First-principles data

At the r2SCAN+D4 level, Bi2HgSe4 (R-3m) shows a magnetic moment of 0.00 μB per atom.